{"compound": "intermetallic HoPtIn", "space_group": "P-62m", "method": "r²SCAN", "minimum over directions of the r2SCAN phonon-limited resistivity ρ at 300 K [μΩ·cm]": 24.87}
{"compound": "intermetallic V6Mo5Ir", "space_group": "Immm", "method": "r²SCAN", "heat of formation [eV per atom]": -0.27}
{"compound": "Sc5Ge4 (scandium germanide)", "space_group": "Pnma", "method": "r²SCAN", "crystal density [g/cm³]": 4.80, "energy relative to the most stable decomposition products [meV atom⁻¹]": -6, "cohesive energy of the solid [eV per atom]": 4.89, "Fermi-level density of states [per eV per atom]": 0.45}
{"compound": "ordered GeTe0.25Se0.75", "space_group": "R3m", "method": "HSE06", "calculated bandgap [eV]": 0.36}
{"compound": "Sc2O3 (scandium oxide)", "space_group": "Ia-3", "system": "temperature: 600", "method": "Boltzmann equation in PET-MAD, on a structure that the potential relaxed and DFT didn't", "direction-averaged lattice thermal conductivity at 600 K from the phonon BTE with a machine-learning interatomic potential [W/(m·K)]": 6.41, "κL along the highest-κL direction (BTE, MLIP, 600 K) [W/(m·K)]": 6.41, "MLIP-BTE phonon thermal conductivity at 600 K, minimised over all directions [W/(m·K)]": 6.41, "lattice thermal conductivity anisotropy ratio κ_max/κ_min at 600 K (BTE, machine-learned potential)": 1.00, "average isotopically pure lattice thermal conductivity at 600 K (BTE, machine-learning potential) [W/(m·K)]": 6.41, "average fractional linewidth Γ/ω at T = 600 K from the phonon BTE with an ML potential [%]": 3.20}
{"compound": "CuIn2AsTe2", "space_group": "I-4m2", "method": "Boltzmann equation in r2SCAN+rVV10", "ratio of coherence conductivity κc to total lattice thermal conductivity κL at 300 K (BTE with the r2SCAN functional) [%]": 1.00, "ratio of maximum to minimum directional lattice thermal conductivity at 300 K from the Boltzmann transport equation with the r2SCAN functional": 1.50, "κ_lat along the lowest-conductivity axis (T = 300 K, BTE, r²SCAN) [W/(m·K)]": 6.48, "average relative linewidth ⟨Γ/ω⟩ at 300 K from the r2SCAN phonon Boltzmann equation [%]": 1.40, "average lattice thermal conductivity at 300 K (r2SCAN+rVV10) [W/(m·K)]": 8.7}
{"compound": "Cu2SiSeS2", "space_group": "Imm2", "method": "r2SCAN+rVV10", "crystal density [g/cm³]": 4.51, "energy relative to the most stable decomposition products [meV atom⁻¹]": 3, "cohesive energy of the solid [eV per atom]": 4.15}
{"compound": "chalcopyrite BeSnP2", "method": "full matrix elements in PBEsol, on HSE06's bands", "full-matrix-element hole mobility [cm2/V·s]": 430}
{"compound": "LiTlSe", "space_group": "P4/nmm", "method": "r2SCAN+rVV10", "crystal density [g/cm³]": 6.81, "cohesive energy of the solid [eV per atom]": 3.12}
{"compound": "Sc6GeS3", "space_group": "C2/m", "method": "r²SCAN", "average volume per atom [A^3/atom]": 20.7}
{"compound": "wurtzite CdS", "space_group": "P63mc", "system": "(10-10) surface", "method": "r²SCAN", "surface energy [J/m²]": 0.42}
{"compound": "intermetallic SrNiAl4", "space_group": "Pmma", "method": "r²SCAN", "phonon contribution to the resistivity at T = 300 K along the best-conducting axis [μΩ·cm]": 22.71}
{"compound": "Mg3ReH7 (magnesium rhenium hydride)", "space_group": "P6_3/mmc", "method": "r²SCAN", "heat of formation [eV per atom]": -0.31}
{"compound": "intermetallic LaZnAl", "space_group": "P6_3mc", "method": "r²SCAN", "heat of formation [eV per atom]": -0.46}
{"compound": "Cu2ZnSiSe2S2", "space_group": "C2", "system": "temperature: 300, mass of: S, mass: 79.0", "method": "Boltzmann equation in r2SCAN, with S's mass set to 79", "relative coherence contribution to the lattice thermal conductivity at 300 K (BTE, r2SCAN, one element's mass changed) [%]": 2.34, "four-phonon scattering fraction for heat-carrying modes at 300 K from the Boltzmann transport equation with r2SCAN and an altered atomic mass for one element [%]": 11.9, "κ-weighted median phonon MFP at 300 K with mass substitution on one element (Boltzmann transport, r2SCAN meta-GGA) [nm]": 140.1, "κph,a (300 K, r2SCAN BTE, modified mass for one atomic species) [W/(m·K)]": 5.50, "phonon thermal conductivity along the b axis at T = 300 K from r²SCAN Boltzmann transport calculations with the mass of one atomic species modified [W/(m·K)]": 5.51, "lattice thermal conductivity along the c axis at 300 K (BTE, r2SCAN, one element's mass modified) [W/(m·K)]": 5.55}
{"compound": "MnPt7", "space_group": "Fm-3m", "method": "r²SCAN", "maximum magnetic moment on an individual atom [Bohr magnetons]": 4.21, "saturation magnetic polarisation Js [T]": 0.00, "absolute DOS spin polarization at EF [%]": 0.00, "energy by which FM order is favored over the best competing order [meV per magnetic atom]": -45}
{"compound": "Fe3P6O20", "space_group": "C222_1", "method": "r2SCAN+U", "average volume per atom [A^3/atom]": 14.2}
{"compound": "AlCrCl6 (aluminum chromium chloride)", "space_group": "C2", "method": "r2SCAN+U+rVV10", "modulus of rigidity (G) [GPa]": 14, "Young's modulus [GPa]": 36}
{"compound": "RhTe6Br3", "space_group": "R-3c", "method": "AMSET without the carriers' screening of phonons (r2SCAN's bands fitted to HSE06's, with spin-orbit coupling)", "p-type carrier mobility at 600 K computed with AMSET [cm2/V·s]": 10, "AMSET power factor S²σ at optimal hole doping at 600 K [μW/(cm K²)]": 7.3, "p-type Seebeck coefficient S (10¹⁹ cm⁻³, 600 K, AMSET) [μV K⁻¹]": 396, "ZT_max (p-type, T = 600 K, κph assumed)": 0.35, "μh (AMSET, 600 K, second-best axis) [cm2/V·s]": 9, "inverse hole lifetime due to polar phonons in the impurity-free crystal at 600 K [per ps]": 205.3}
{"compound": "La5InTe4", "space_group": "I4/m", "method": "PBEsol", "magnetic moment per atom [μB per atom]": 0.00}
{"compound": "Nb2CuSi2 (niobium copper silicide)", "space_group": "P4/mbm", "method": "r²SCAN", "crystal density [g/cm³]": 6.89, "energy relative to the most stable decomposition products [meV atom⁻¹]": 176, "cohesive energy of the solid [eV per atom]": 5.62, "Fermi-level density of states [per eV per atom]": 0.73}
{"compound": "GeVO2", "space_group": "R-3m", "method": "r²SCAN", "compression modulus [GPa]": 127}
{"compound": "BaNb8O14 (barium niobium oxide)", "space_group": "Pbam", "system": "(110) face", "method": "r²SCAN", "remark": "may be polar", "surface energy [J/m²]": 1.33}
{"compound": "Heusler Pd2MnSn", "method": "r²SCAN", "crystal density [g/cm³]": 9.84, "energy relative to the most stable decomposition products [meV atom⁻¹]": -5, "cohesive energy of the solid [eV per atom]": 4.20, "Fermi-level density of states [per eV per atom]": 0.38}
{"compound": "Mg2Al2S5 (magnesium aluminum sulfide)", "space_group": "P-3m1", "method": "r2SCAN+rVV10", "largest principal value of the r2SCAN BTE lattice thermal conductivity tensor at 300 K [W/(m·K)]": 15.38}
{"compound": "Sc2InS4", "space_group": "Fd-3m", "method": "linear response in r2SCAN", "electron-phonon coupling constant λ": 0.85}
{"compound": "Fe3Al2Ge (iron aluminum germanide)", "space_group": "P-3m1", "method": "r²SCAN", "magnetic moment per atom [μB per atom]": 0.00}
{"compound": "LiCN", "space_group": "Pnma", "measured": "formation enthalpy = -121 kJ/mol, or -0.418 eV/atom", "method": "r2SCANh", "heat of formation [eV per atom]": -0.33}
{"compound": "MgWF6 (magnesium tungsten fluoride)", "space_group": "R-3", "system": "(01-12) face", "method": "r²SCAN", "valence band maximum below the vacuum level [eV]": 5.40}
{"compound": "TiO2 (titanium oxide)", "space_group": "P2_1/m", "measured": "TiO2 (tetragonal): thermal conductivity = 8.3 W/(m K)", "method": "Boltzmann equation in r2SCAN", "ratio of coherence conductivity κc to total lattice thermal conductivity κL at 300 K (BTE with the r2SCAN functional) [%]": 4.97, "ratio of maximum to minimum directional lattice thermal conductivity at 300 K from the Boltzmann transport equation with the r2SCAN functional": 1.13, "κ_lat along the lowest-conductivity axis (T = 300 K, BTE, r²SCAN) [W/(m·K)]": 9.04, "average relative linewidth ⟨Γ/ω⟩ at 300 K from the r2SCAN phonon Boltzmann equation [%]": 2.78, "directionally averaged lattice contribution to the thermal conductivity at 300 K (DFT, r2SCAN) [W/(m·K)]": 9.64}
{"compound": "K3LiP2O7", "space_group": "C222_1", "method": "HSE06", "calculated bandgap [eV]": 7.01}
{"compound": "Cs2W3O9(TeO3)", "space_group": "P6_3", "method": "r2SCAN+rVV10", "magnetic moment per atom [μB per atom]": 0.00}